monoclinic HfO2 (P2_1/c), Nb_Hf-Va_O pair, 3-fold Hf-coordinated O site, mean distance 2.08 Å, total magnetic moment 1 μB for q = -2 and 2 μB for q = -3, metastable configuration for q = -2 by HISS (remark: a lower electronic state was found; the spin is unsure; such values missed their lab check) => vertical photoionization energy (electron release from charge -3) 1.36 eV